DFT results

Ir<sub>8</sub>Pt [#139] | GFN1-xTB (tight binding) | volume per atom 15.6 Å^3/atom
monoclinic indium digermanate | DFT-PBEsol | average electron effective mass 0.24 m₀
Lu<sub>2</sub>TeS [#166] | DFT-PBEsol | Debye temperature from elastic constants 237.0 K
Cu2InAlO4 [P2/m], +0.5% biaxial strain in the (100) plane | PBEsol+U (remark: doubtful) | directionally averaged hole effective mass (harmonic mean) 2.442 m₀
WMoO6, sheet, -0.8% biaxial strain in its plane | DFT-PBEsol | directionally averaged hole effective mass (harmonic mean) 1.187 m₀ | strain energy per atom 2.180 meV per atom | average in-plane stress (tensile positive) -1.877 N/m
NbIrGa<sub>5</sub> [#123], 5 GPa | PET-OMat-S (machine-learned potential) | volume per atom 16.3 Å^3/atom
NdAlSi<sub>2</sub> [#164], biaxial ε<sub>∥</sub> = +1.6%, (0001) plane | GAM | D(E) averaged from about 0.2 eV below to about 0.2 eV above E<sub>F</sub> 2.264 states/eV per atom | spin polarization ratio near the Fermi energy 87.98 % | largest on-site spin moment 3.507 Bohr magnetons | strain energy per atom 5.180 meV per atom | mean in-plane normal stress in the tension-positive convention 2.704 GPa
SrNiSO6 [P312], -0.5% biaxial strain in the (0001) plane | DFT-r2SCAN | calculated lowest direct band-gap energy E<sub>dir</sub> 1.582 eV
MgPb<sub>4</sub>S<sub>5</sub> [#166], -1% strain applied along the [11-20] axis | PET-MAD-S 1.6 (machine-learned potential) | volume per atom 24.8 Å^3/atom
Gd2Ni8PbGe [Immm] | PET-OMat-S (machine-learned potential) | lowest zone-center optical phonon frequency (negative if imaginary) 77.75 cm^-1
SrZn3Ga [I4mm], +0.75% biaxial strain in the (110) plane | DFT-r2SCAN | cell length a 4.352 Å | c-axis length 10.69 Å | crystallographic density D<sub>x</sub> 5.800 g/cm3 | nearest-neighbor distance averaged over all atoms 2.722 Å | shortest Ga nearest-neighbour distance 2.571 Å | largest Ga–ligand distance in the first coordination shell 2.587 Å
Pt<sub>2</sub>Se<sub>3</sub> [#166], biaxial ε<sub>∥</sub> = -1%, (0001) plane | BEEF-vdW | volume per atom 21.8 Å^3/atom
BeHg<sub>4</sub>Te<sub>5</sub> [#82], biaxial ε<sub>∥</sub> = +0.8%, (001) plane | HSEsol | calculated lowest direct band-gap energy E<sub>dir</sub> 0.506 eV
RhSn<sub>2</sub> [#140], biaxial ε<sub>∥</sub> = +2%, (110) plane | BLYP | D(E) averaged from about 0.2 eV below to about 0.2 eV above E<sub>F</sub> 0.434 states/eV per atom
Sc<sub>4</sub>ZrN<sub>5</sub> [#87] | DFT-r2SCAN | bulk modulus B<sub>0</sub> 224 GPa
V<sub>2</sub>Ru [#139] | DFT-r2SCAN | D(E) averaged from about 0.2 eV below to about 0.2 eV above E<sub>F</sub> 0.700 states/eV per atom | mean magnitude of the group velocity on the Fermi surface 4.275 10⁵ m/s | isotropic shear modulus μ (Hill approximation) 112.3 GPa | Hill-averaged Young's modulus 293.3 GPa | C11 434.5 GPa | C12 178.6 GPa
L21 MnFe<sub>2</sub>Si | BEEF-vdW | E<sub>f</sub> -0.33 eV atom⁻¹
MnIrNiAl [#47] | DFT-PBEsol (remark: without LO-TO splitting) | highest Γ-point phonon frequency 362 cm^-1
Cd<sub>4</sub>S<sub>3</sub>Se [#7] | MS1 (remark: doubtful: it includes the strain energy of another functional's geometry) | E<sub>f</sub> -0.63 eV atom⁻¹
C<sub>16</sub>H<sub>10</sub>ZnN<sub>4</sub>O<sub>2</sub> [#2], +2.4% strain applied along the [100] axis | SevenNet-l3i5+D3(BJ) (machine-learned potential) | strain energy per atom 0.071 meV per atom | σ (uniaxial, tension positive) 0.102 GPa
C<sub>4</sub>H<sub>7</sub>N<sub>3</sub>Te<sub>2</sub> [#14] | r²SCAN+rVV10 | E<sub>f</sub> 0.06 eV atom⁻¹
Cd<sub>3</sub>Hg<sub>2</sub>ZnTe<sub>6</sub> [#156] | DFT-HSE06 | calculated lowest direct band-gap energy E<sub>dir</sub> 0.766 eV
Mg<sub>4</sub>ZnS<sub>4</sub>Se [#160] | DFT-PBEsol | volume per atom 22.5 Å^3/atom
anatase-type zirconium oxide | HSE06+BSE | lowest direct exciton binding energy 0.608 eV | optical gap (lowest bright exciton) 5.191 eV | 589 nm refractive index with excitonic contributions included 2.105; vs lab value: ZrO2 (phase not stated): refractive index = 2.19 (average index)
chalcopyrite ZnSnP2 [I-42d] | PBE0 | calculated bandgap 2.32 eV; vs lab value: band gap = 1.45 eV (298 K)
C<sub>2</sub>N<sub>2</sub>S<sub>4</sub> [#14] | N12 (remark: doubtful: it includes the strain energy of another functional's geometry) | E<sub>f</sub> 0.41 eV atom⁻¹
In<sub>2</sub>BPAs<sub>2</sub> [#44] | revTPSS (remark: doubtful: it includes the strain energy of another functional's geometry) | E<sub>f</sub> 0.16 eV atom⁻¹
chalcopyrite zinc silicon diphosphide, biaxial ε<sub>∥</sub> = +0.8%, (001) plane | TASK | directionally averaged hole effective mass (harmonic mean) 0.303 m₀; vs lab value: unstrained ZnSiP2 (I-42d): hole mass = 0.4 m_e
arsenic(III) selenide, 2D sheet | DFT (LDA) | calculated lowest direct band-gap energy E<sub>dir</sub> 0.945 eV
Mg<sub>2</sub>Cd<sub>3</sub>ZnO<sub>6</sub> [#10], under uniaxial strain of -1.5% in the [010] direction, other dimensions fixed | DFT-r2SCAN (remark: doubtful) | directionally averaged hole effective mass (harmonic mean) 0.790 m₀
HfTa<sub>4</sub>Mo [#38] | DFT-r2SCAN | volume per atom 18.2 Å^3/atom
Hg8S6TeSe [Pm] | PET-OMAD-S (machine-learned potential) (remark: without LO-TO splitting) | highest Γ-point phonon frequency 278 cm^-1